| Formula | Space group | Case | Theory | Remark | Result | observed |
|---|---|---|---|---|---|---|
| tetragonal In$_{2}$Ti$_{3}$Ca | P4/mmm | - | r2SCAN | - | volume 21.4 Å³ per atom | - |
| cubic SrBaSi | F$\bar{4}$3m | temperature: 300 | r2SCAN+rVV10 | - | lattice thermal conductivity in its best direction at 300 K by the Boltzmann equation in r2SCAN 4.01 W/(m K); mean lattice thermal conductivity with one isotope of each element at 300 K by the Boltzmann equation in r2SCAN 4.03 W/(m K); share of the heat-carrying phonons' scattering that is by four-phonon collisions in r2SCAN with dispersion forces at 300 K 9.0 %; free path beyond which half of the heat is carried at 300 K by the Boltzmann equation in r2SCAN 42.8 nm; lattice thermal conductivity along a at 300 K by the Boltzmann equation in r2SCAN 4.01 W/(m K); lattice thermal conductivity along b at 300 K by the Boltzmann equation in r2SCAN 4.01 W/(m K) | - |
| tetragonal MnLa$_{2}$BaSeS$_{4}$ | I4/mcm | - | r2SCAN | - | energy of formation -2.19 eV per atom | - |
| ScHfTe3 | Imm2 | - | r2SCAN | - | bulk modulus 44 GPa | - |
| tetragonal MoLa$_{2}$O$_{6}$(103) slab | I$\bar{4}$2m | - | r2SCAN | - | surface energy 0.56 J/m² | - |
| tetragonal germanium dioxide | - | element: Ge | harmonic phonons in HSE06 (as a correction to r2SCAN's) | - | root-mean-square displacement of Ge along one axis at 0 K by HSE06 0.0314 Å; root-mean-square displacement of Ge along one axis at 298 K by HSE06 0.049 Å | - |
| SrNiAl2 | Cmcm | - | r2SCAN | - | volume 20.9 Å³ per atom | - |
| BiTiWO6 | F-43m | - | r2SCAN | - | density 7.69 g/cm³; energy above competing phases 208 meV/atom; cohesive energy 5.76 eV/atom; states at Fermi level 0.37 per eV per atom | - |
| hexagonal AlAuO$_{2}$ | P6$_{3}$/mmc | temperature: 300 | Boltzmann equation in PET-MAD, on a structure that the potential relaxed and DFT didn't | - | mean lattice thermal conductivity at 300 K by the Boltzmann equation in a learned potential 44.50 W/(m K); lattice thermal conductivity in its best direction at 300 K by the Boltzmann equation in a learned potential 45.21 W/(m K); lattice thermal conductivity in its worst direction at 300 K by the Boltzmann equation in a learned potential 43.07 W/(m K); ratio of the best direction's lattice thermal conductivity to the worst's at 300 K by the Boltzmann equation in a learned potential 1.05; mean lattice thermal conductivity with one isotope of each element at 300 K by the Boltzmann equation in a learned potential 44.53 W/(m K); mean width of the phonons, as a share of their frequency, at 300 K by the Boltzmann equation in a learned potential 0.75 % | - |
| antifluorite diberyllium boride | Fm$\bar{3}$m | - | r2SCAN | - | density 2.01 g/cm³; cohesive energy 4.54 eV/atom; states at Fermi level 0.239 per eV per atom | density 1.89 g/cm³ (cubic) |
| cubic SiC (silicon carbide) | Pm$\bar{3}$n | (211) face | r2SCAN | - | surface energy 1.63 J/m² | SiC (hexagonal, P63mc): mean surface energy 3 J/m² |
| orthorhombic Al$_{4}$ZnON$_{4}$ | Cmc2$_{1}$ | - | G0W0@r2SCAN | - | least direct gap by G0W0 from r2SCAN 5.10 eV; excess of the least direct gap over the band gap by G0W0 from r2SCAN 0.02 eV | - |
| Y4Se3S | Pm-3m | - | r2SCAN+rVV10 | - | energy of formation -2.08 eV per atom | - |
| orthorhombic PdZr$_{2}$Th | Cmcm | - | r2SCAN | - | net moment 0.00 μB per atom | - |
| Tl2PdAs2Se5 | P-1 | - | r2SCAN+rVV10 | - | net moment 0.00 μB per atom | - |
| Rb₄LiSn₈TeBr₃Cl₁₆ | P1, triclinic | - | HSEsol | - | calculated least direct gap 3.00 eV; calculated band gap with spin-orbit coupling 2.84 eV; density 3.79 g/cm³; energy above competing phases 30 meV/atom | - |
| orthorhombic Sc$_{4}$Lu$_{2}$SiS$_{5}$ | Cmcm | - | r2SCAN | - | net moment 0.00 μB per atom | - |
| NbSiN3 | C2/m | - | r2SCAN | - | volume 10.8 Å³ per atom | - |
| rhombohedral In$_{2}$Sr$_{5}$Se$_{6}$ | R$\bar{3}$m | - | r2SCAN | - | volume 30.4 Å³ per atom | - |
| NaVO3 | R3c | (11-20) surface | r2SCAN+rVV10 | - | surface energy 0.92 J/m² | - |
| Heusler SnZrRu$_{2}$ | - | temperature: 300, mass of: Zr, mass: 47.9 | Boltzmann equation in r2SCAN+rVV10, with Zr's mass set to 47.9 | without scattering by electrons | lattice thermal conductivity along b at 300 K by the Boltzmann equation in r2SCAN, with one element's mass changed 22.64 W/(m K); lattice thermal conductivity along c at 300 K by the Boltzmann equation in r2SCAN, with one element's mass changed 22.64 W/(m K) | - |
| orthorhombic WCu$_{2}$PbO$_{6}$ | Cmcm | - | r2SCAN+U | - | net moment 0.00 μB per atom | - |
| rhombohedral ordered GaGe$_{0.5}$Si$_{2.5}$As | R$\bar{3}$m | temperature: 300, bands: hse06, doping: 20 | r2SCAN's bands fitted to HSE06's (with spin-orbit coupling) | - | band gap of the bands used, in HSE06 with spin-orbit coupling, negative for an overlap 0.54 eV | - |
| cubic Ti$_{3}$ON$_{3}$ | I$\bar{4}$3m | - | r2SCAN with the coupling to phonons | - | Sommerfeld coefficient γ in r2SCAN, with any correction for spin-orbit coupling 5.13 mJ/(mol K²) | - |